Simulation summary

[GGA-PBEsol] TiO₂:Mg,W (rutile, 1 Mg_Ti + 1 W_Ti in 16 f.u.), lowest-energy configuration found, zero stress, Fmm2, ideal rutile axes a ≤ b, single domain at 0 K, clamped strain (remark: the same calculation in r2SCAN+rVV10 missed its lab check; a very soft mode makes the permittivity uncertain along one axis; functionals disagree over twofold along one direction; functionals disagree on how polar it is; the cell is polar, so this may be a frozen ferroelectric's response; undoped rutile TiO2 comes out much too soft): lowest eigenvalue of ε(0) = 498, middle eigenvalue of the static dielectric tensor = 610, max. principal static k-value = 690
[RPBE//rev-vdW-DF2] reaction TiCpCl* → TiCl* + (Cp)* on Si/Ti-terminated Ti5Si3(0001) (remark: this method puts whole depositions too far uphill; the program warned about an electronic state): reaction energy for separately adsorbed reactants and products = 0.18 eV
[GGA-PBEsol] amorphous SiO₂ surface carrying 4.1 × 10¹⁴ OH/cm², band of the Si-O stretch of OH bonded to Si (mixed with the motion of the slab's own bonds; 4 modes per cell) at the reacting site before the step O-H* + SiMe3(NC4H8) → O-SiMe2(NC4H8)* + CH4, cell area 1.5 nm² (remark: one small patch, and a learned potential made the glass): average interatomic distance in the bonds that stretch = 1.628 Å
[r²SCAN] indium gallium oxide (amorphous, 3 In per 1 Ga), In atom (with a share of the trapped electrons; neighbours O at 2.06, 2.13, 2.23 and 2.27 Å; nearest metal In at 2.71 Å; 2.03 Å from the defect) at an O vacancy with one H 3.7 Å away (charge -1; as H on metal; the missing O was bonded to 2 In and 1 Ga; the metals nearest to the vacant site are In at 2.0 Å, In at 2.0 Å, In at 3.4 Å, In at 3.4 Å and In at 3.5 Å) (remark: such values missed their lab check, which had only other elements; a learned potential made the glass; metals trap two of the electrons, and in HSE06 such forms are almost never as stable as charge +1): ¹¹⁵In nuclear quadrupole coupling constant (C_Q) = 324 MHz, η (EFG) = 0.83
[r2SCAN-D4//ωB97X-D3(BJ)] gas-phase ligand-exchange reaction Ir(CH₃)₃F₃ + Al(CH₃)₃ → Ir(CH₃)₄F₂ + Al(CH₃)₂F (remark: not checked against measurements; strong spin-orbit coupling is left out): Δ_rH(298 K) = -151.6 kJ/mol
[HSE06 on r2SCAN geometries] gallium zinc oxide (amorphous, 1 Ga per 1 Zn), O atom (bonded to 1 Ga and 3 Zn; 3.26 Å from the defect) at interstitial H (charge +1; as a hydroxyl; nearest metals Ga at 2.4 Å, Zn at 2.4 Å, Ga at 3.0 Å, Zn at 3.1 Å and Zn at 3.5 Å) (remark: such values missed their lab check; a learned potential made the glass; the sign means little, as η is near 1): ¹⁷O quadrupolar coupling constant C_Q = -2.78 MHz
[CCSD(T)//ωB97X-D3(BJ)] the gas-phase dissociative electron attachment e⁻ + Se(NH2)(NEt2) → Se(NH2) + NEt2⁻ (remark: not checked against measurements): thermochemical reaction threshold ΔE(0 K) = 1.28 eV
[DD-PBE0 on HSE06 geometries] HfZrO₄ [Pc, monoclinic], V_{O}-Mg_{Hf} pair, polar orthorhombic phase, Hf and Zr in alternate (001) planes, charge -1, spin 1/2, on the O site with 2 Hf and 1 Zr at a mean 2.11 Å, about C1 symmetry, nucleus: O with 2 Hf at 2.09 to 2.33 Å and 2 Zr at 2.16 to 2.23 Å, 2.23 Å from the atom with the most spin: a_iso(¹⁷O) = -13.4 MHz, uniaxial hyperfine constant b of the oxygen-17 nucleus (A∥ = a + 2b) = -4.28 MHz, ¹⁷O C_Q = -1.06 MHz, integrated spin magnetization in the atom's Voronoi volume = 0.071 electrons
[r²SCAN] alpha-SnO [P4/nmm], F on O's site next to a vacancy of O, charge +1 (remark: such values missed their lab check): O 1s binding-energy shift from the defect-free crystal in the initial-state approximation (average of 2 atoms 2.9 Å from the defect center) = 0.23 eV, O 1s binding-energy shift from the defect-free crystal in the initial-state approximation (average of 2 atoms 3.1 Å from the defect center) = 0.41 eV, initial-state shift in O 1s core-electron binding energy (ΔCEBE) from its perfect-crystal value, for a single atom 4.0 Å from the defect center = 0.20 eV, initial-state shift in O 1s core-electron binding energy (ΔCEBE) from its perfect-crystal value, for a single atom 4.1 Å from the defect center = 0.28 eV, O 1s binding-energy shift from the defect-free crystal in the initial-state approximation (average of 2 atoms 4.8 Å from the defect center) = 0.28 eV, initial-state shift in O 1s core-electron binding energy (ΔCEBE) from its perfect-crystal value, for a single atom 4.9 Å from the defect center = 0.16 eV
[RPBE//rev-vdW-DF2] bond cleavage in adsorbed SiICH₃ yielding SiCH₃* + I* on the Mo/Si termination of tetragonal MoSi₂(110) (remark: not checked against measurements): reaction energy for separately adsorbed reactants and products = -0.59 eV
[r²SCAN] excess Zn atom in BPSG with B:P:Si = 3:2:14, charge q = +1, E_F − E_VBM = E_g/2, mean of the per-cell minimum-energy sites (remark: not checked against measurements; the glass is a bond-switching model): E_sol vs. bulk Zn = 1.34 eV, E_sol (ref. free Zn atom) = -0.14 eV
[RPBE + harmonic transition-state theory on rescaled r2SCAN geometries and vibrations] NbN [P6̄m2, hexagonal], Cl interstitial migration, Cl on the N site with that N atom displaced, slowest direction, in the (001) plane (remark: not checked against measurements; the small cell strains the interstitial, raising its energy; the small cell strains the saddle, raising its energy; a lower path may have been missed; most of the impurity would be trapped at vacancies, so a measured diffusivity would be lower; reaching this path from the most stable site may cost more): log₁₀ D (D in m²/s) at 100 °C = -59.3, log₁₀ D (D in m²/s) at 400 °C = -35.8, log₁₀ D (D in m²/s) at 800 °C = -25.0, apparent activation energy of the diffusion coefficient at 400 °C = 3.90 eV, log₁₀[D₀/(m² s⁻¹)] at 400 °C = -6.6
[BEEF-vdW on rev-vdW-DF2 geometries] bare (110)-oriented molybdenum surface, ordered monolayer of the carboxylic acid C8H8O2 (R-COOH → RCOO* + ½ H2, R = benzyl), 3.58 molecules per square nanometre, with 1 in the computational cell (remark: not checked against measurements; a carboxylate has bent over, and binds through its carbon too): reaction energy per molecule relative to the uncoated surface and gas-phase molecules (negative = favorable) = -2.06 eV
[transition-state theory on RPBE with r2SCAN+rVV10's prefactor] Ge_1 on W(110) (remark: the same calculation in r2SCAN+rVV10 missed its lab check on barriers): Γ_hop per path in the easiest direction at 25 °C = 400 s⁻¹, Γ_hop per path in the easiest direction at 100 °C = 39000 s⁻¹, Γ_hop per path in the easiest direction at 250 °C = 7.2e+06 s⁻¹, Γ_hop per path in the easiest direction at 400 °C = 1.3e+08 s⁻¹
[harmonic transition-state theory on RPBE//rev-vdW-DF2] the reaction SiCl4* → SiCl3* + Cl* on Si-terminated CoSi2(111) precovered with 5.4 Co per nm², 1.12 nm² cell (remark: the program warned about an electronic state; the saddle is mainly another motion than the bond's breaking; may be too fast, as any rise to the separated fragments isn't counted): log10 γ at 300 °C, γ = reaction probability per gas-surface collision = -7.9
[LAK on r2SCAN geometries] amorphous In-Ga-Zn oxide (In:Ga:Zn = 1:4:1), Ga atom (bonded to 5 O; 2.88 Å from the defect) at interstitial H (charge -1; as a hydroxyl; nearest metals Ga at 2.5 Å, Ga at 2.5 Å, Ga at 2.7 Å, Ga at 2.9 Å and Zn at 2.9 Å) (remark: such values missed their lab check; a learned potential made the glass; metals trap two of the electrons, and in HSE06 such forms are almost never as stable as charge +1; includes a lasting rearrangement of the glass): gallium-71 quadrupolar coupling C_Q = 15.0 MHz